Simulation summary

When a periodically ordered alloy containing 1 O_Si per 16 Si lattice sites in Si (space group Fd3̄m) ((111)[112̄] shear deformation of neutral Imm2-Si₁₅O, remaining stresses relaxed to zero) is calculated with r2SCAN (remark: the cell distorts with no load, and only one orientation of that was followed), the length of the most stretched Si–Si bond at 0% shear strain is 2.299 Å, the length of the most stretched Si–Si bond at 1.4% shear strain is 2.303 Å, the length of the most stretched Si–Si bond at 3.5% shear strain is 2.308 Å, the length of the most stretched Si–Si bond at 7% shear strain is 2.318 Å, the length of the most stretched Si–Si bond at 10.5% shear strain is 2.328 Å and the length of the most stretched Si–Si bond at 14% shear strain is 2.338 Å. We ran r2SCAN on amorphous TiO₂ with one added Zn atom (charge state +2, averaged over cells) (remark: not checked against measurements; a learned potential made the glass) and found that its migration barrier over 10 Å from the lowest-energy site is 2.01 eV. When an O vacancy near the interface of amorphous Al2O3 on amorphous InGa3Zn2O8 (2.3 Å into the amorphous InGa3Zn2O8 from interface 2, total charge +2, reaction: H in the O vacancy + H on a nearby anion → the vacancy + H2) is calculated with HSE06 (remark: one path at one site in one model; the H2 is bound to the site; may include a change elsewhere in the stack; more than one step, with one saddle converged; the reactants have a lower arrangement; not checked against measurements), the forward barrier height is 1.49 eV. We ran a mean-field microkinetic model on RPBE//rev-vdW-DF2 (worse than guessing on published processes) on thermal ALD of Mo on Mo(110) using Cp2MoH2 followed by CH₃CH₂OH (doses: 10 Pa for 2 s then 100 Pa for 10 s, with 5 s purges) (remark: this model missed its lab check; the model has no sink for the precursor's carbon, so any that stays limits growth; no growth of Mo, with solid C favoured; that may be false, as this functional puts deposition too far uphill) and found that its net GPC (Mo, 100 °C) is 0.00 atoms/nm², its net GPC (Mo, 200 °C) is 0.00 atoms/nm², its net GPC (Mo, 300 °C) is 0.00 atoms/nm² and its net GPC (Mo, 400 °C) is 0.00 atoms/nm². We ran PBEsol on HSE06 geometries on the complex formed by C at the Si position and the O interstitial in β-N₄Si₃ (charge -1, spin 1/2, about C1 symmetry, nucleus: Si with 4 N at 1.71 to 1.74 Å, 1.71 Å from the atom with the most spin) (remark: this charge is never the stable one) and found that its spin-up minus spin-down electron count in the atom's Voronoi cell is 0.014 electrons. We ran scalar-relativistic Hartree-Fock on an isolated pair of neutral B and Co atoms (lowest electronic state found, relative to the separate atoms) (remark: not checked against measurements) and found that its interaction energy at a separation of 0.8 Å is 52.77 eV, its interaction energy at a separation of 0.9 Å is 31.12 eV, its interaction energy at a separation of 1 Å is 19.10 eV, its interaction energy at a separation of 1.1 Å is 12.28 eV, its interaction energy at a separation of 1.2 Å is 8.152 eV and its interaction energy at a separation of 1.3 Å is 5.448 eV. We ran B2GP-PLYP-D3(BJ)//ωB97X-D3(BJ) on the gas-phase dissociative electron attachment e⁻ + InMe2(OSiMe3) → InMe2 + OSiMe3⁻ (remark: not checked against measurements) and found that its thermochemical threshold at 0 K is 1.35 eV. When the reaction BN* → B* + N* on Al/Sc-terminated Al3Sc(111) is calculated with harmonic transition-state theory on rev-vdW-DF2 (remark: this method missed its lab check on barriers; the surface itself rearranges; an adsorbed atom has sunk below the surface), the base-10 logarithm of the per-site reverse rate constant in s⁻¹ at 300 °C and unit coverages is 6.7. We ran r²SCAN-D4//ωB97X-D3(BJ) on gaseous Ru(OH) (name: hydroxoruthenium) (remark: not checked against measurements; a ground state's spin is unsure) and found that its adiabatic electron affinity (EA_a) is 1.05 eV. When the recoil ejection of GeH2 from the surface of Si0.5Ge0.5(100)-(2×1), with one H on each dimer atom, then modified (added HCl: 3.3 per nm²) (kick along the outward normal to the group GeH2 as a whole, which has 2 Ge-Ge bonds to the surface and whose Ge lies 3.37 Å below the highest atom, 1.22 nm² cell at 0 K, one trajectory after a recoil of 5.147 eV) is calculated with r²SCAN molecular dynamics, the ΔE_pot at 16.19 fs is 0.94 eV, the ΔE_pot at 31.59 fs is 2.20 eV, the ΔE_pot at 53.43 fs is 3.35 eV, the ΔE_pot at 92.95 fs is 3.64 eV, the ΔE_pot at 147.29 fs is 3.67 eV and the ΔE_pot at 197.07 fs is 3.59 eV. We ran rev-vdW-DF2//r²SCAN+rVV10 on the reaction In* + Ga(CH3)3(g) → [1 Ga in In's place]* + In(CH3)3(g) at a top In atom (originally bonded to 5 O) on bare bixbyite In₂O₃(111) surface (surface area of 1.78 nm² per cell) (remark: not checked against measurements) and found that its conversion-step reaction energy (negative = exothermic) is 0.49 eV. When CrB-type CaSi (space group Cmcm) ((100) top surface, current in that plane and perpendicular to [001], single crystal with fully diffuse surfaces) is calculated with r²SCAN + a Boltzmann size-effect model (remark: not checked against measurements; its bulk resistivity comes from a calculation that missed its lab check), the resistivity at 295 K for a film thickness of 5 nm is 94.8 μΩ cm, the resistivity at 295 K for a film thickness of 10 nm is 80.3 μΩ cm and the resistivity at 295 K for a film thickness of 20 nm is 72.6 μΩ cm. When gaseous Se(NMe2)(OH)⁺ (doublet, cation of: (dimethylamido)(hydroxo)selenium) is calculated with ωB97X-D3(BJ), the Se–N separation is 1.776 Å, the Se–O separation is 1.738 Å and the θ_N-Se-O is 100 deg. We ran r²SCAN+rVV10 on Hf(OMe)4 adsorbed on amorphous HfO2 with 6.7 OH per nm² (molecular adsorption, coverage 0.84 nm⁻²) (remark: one small patch, and a learned potential made the glass) and found that its deformation energy of the surface is 2.48 eV, its adsorbate contribution to the deformation energy is 4.15 eV, its interaction energy (E_int) of the distorted fragments, adsorbate and surface is -10.16 eV and its adsorption energy contribution from nonlocal vdW correlation is -1.14 eV. We ran transition-state theory on ωB97M-V//r²SCAN+rVV10 on the reaction O-H* + SiMe2(nOct)(NMe2) → O-SiMe2(nOct)* + HNMe2 (SiMe2(nOct)(NMe2) = (dimethylamino)dimethyl(octyl)silane) on amorphous Al₂O₃ with 7.2 OH/nm² (cell footprint 2.22 nm², gas pressure set to 10 Pa) (remark: r2SCAN+rVV10 missed its lab check on sticking probabilities; a lower path may exist; one patch of a glass that a learned potential made; the slab has a lower form) and found that its common logarithm of the rate coefficient for the reverse process (per second) at 250 °C is -0.8 and its log10 of the reaction probability per surface collision at 250 °C is -5.1. We ran HSE06 on r²SCAN geometries on a Zn atom (bonded to 4 O at 1.93 to 2.04 Å) in amorphous InGaZnO4 of low density (4.75 g/cm³) (defect-free, quenched sample 4) (remark: such values missed their lab check; a learned potential made the glass) and found that its ⁶⁷Zn C_Q is 46.7 MHz. When an In atom (in C5H14InO; bonded to 2 C and O, and to O of the surface) of reacted InMe2(OiPr) (turned into C5H14InO (with H from the slab, on O)) on α-cristobalite SiO2(101) with 4.9 single silanols per nm² (coverage 0.61 per nm²) is calculated with r²SCAN+rVV10 (remark: other products may be lower), the shortest In-C bond distance is 2.14 Å, the longest In-C bond distance is 2.15 Å, the indium–oxygen bond length is 2.35 Å, the indium–oxygen bond distance to the surface is 2.06 Å and the perpendicular height above the outermost heavy atom of the adsorbate-free substrate is 1.7 Å. We ran PBEsol on rescaled r²SCAN geometries on an unsupported 1.06-nm-thick nanosheet with (110) faces, made of AlIr (space group Pm3̄m) (slab of 5 atomic layers, ordered H adlayer (7.9 atoms/nm²) on the top surface, 300 K, transport along [001]) (remark: not checked against measurements) and found that its conductance per unit width in the ballistic limit (Fermi energy shifted by -0.2 eV) is 9.86 G₀/nm, its conductance per unit width in the ballistic limit (Fermi energy shifted by -0.1 eV) is 9.07 G₀/nm, its conductance per unit width in the ballistic limit (Fermi energy shifted by +0.1 eV) is 8.26 G₀/nm and its conductance per unit width in the ballistic limit (Fermi energy shifted by +0.2 eV) is 7.79 G₀/nm. When polar orthorhombic (Pca21) HfO2 with Gd on 6.25% of the cation sites and compensating vacancies on 1.56% of the O sites ((111) film at -2% biaxial strain, one quasi-random Hf30Gd2O63 cell) is calculated with r²SCAN+rVV10, the mean Born effective charge on Gd atoms is 4.04 e, the mean Born effective charge on Hf atoms is 5.17 e and the mean Born effective charge on O atoms is -2.59 e. We ran ωB97M-V//ωB97X-D3(BJ) on the loss of O⁻ from PO₂I on gas-phase electron attachment to leave neutral POI (remark: not checked against measurements) and found that its thermochemical threshold at 0 K is 3.49 eV. We ran CCSD(T)//ωB97X-D3(BJ) on the gas-phase dissociative electron attachment e⁻ + ZnH(OiPr) → Zn(OiPr)⁻ + H (remark: not checked against measurements) and found that its thermochemical threshold at 0 K is 1.72 eV. When the reaction step Ta(NH₂)Cl₄(ad) → Ta(HCl)(NH)Cl₃(ad) over ε-TaN(101̄1) with nitrogen termination is calculated with rev-vdW-DF2 (remark: this method missed its lab check; a bond is so stretched that an adsorbate may be little more than its pieces; the barrier may be far too high, as the path may not begin at the reactant's lowest pose), the activation energy (Ea) relative to the adsorbed reactant state is 1.71 eV. We ran r²SCAN+rVV10 on Zn and Zr co-doped wurtzite Al₀.₇₅Sc₀.₂₅N (4.17% and 4.17% of cation sites, respectively) (stress-free, Al₃₂Sc₁₂Zr₂Zn₂N₄₈ SQS supercell, one configuration) and found that its longitudinal sound velocity v33^D is 8.80 km s⁻¹. When solid In(C15H22BN6) (C15H22BN6 has SMILES Cc1cc(C)n([BH-](n2nc(C)cc2C)n2nc(C)cc2C)n1) (molecular solid, orthorhombic Pnma, 4 formula units per unit cell) is calculated with rev-vdW-DF2, the In-N bond length (avg.) is 2.395 Å, the shortest intermolecular N···H distance is 2.55 Å, the shortest intermolecular C···H distance is 2.72 Å, the shortest intermolecular B···H distance is 3.01 Å and the shortest intermolecular In···C distance is 4.00 Å.